Calculated properties

1. hydroxylated monoclinic HfO2(001), with 7.6 bridging OH per nm², surface Hf atom (bonded to 6 O, and to O of the adsorbate; 1.0 Å below the adsorbate-free surface's top heavy atom) beside intact adsorbed hexafluoroacetylacetone (enol), coverage 0.95 per nm²: HSE06 ΔSCF on r2SCAN+rVV10 geometries (remark: its lab check passed, but had no case like this; at best metastable, as a reacted form is lower; less sure for a transition metal in a compound) binding energy offset of the hafnium 4f7/2 photoemission peak from the substrate's own peak -0.01 eV